According to r2SCAN+rVV10, an N atom (bonded to 2 H and C, and to Ta of the surface) of intact adsorbed aniline on bare Ta(110) (coverage 0.81 per nm²) has an internuclear distance of the nitrogen-hydrogen bond of 1.02 angstrom, an internuclear distance of the nitrogen-carbon bond of 1.43 angstrom, a N–Ta bond length to the surface of 2.31 angstrom and a z − z(top heavy atom of the adsorbate-free surface) of 2.4 angstrom.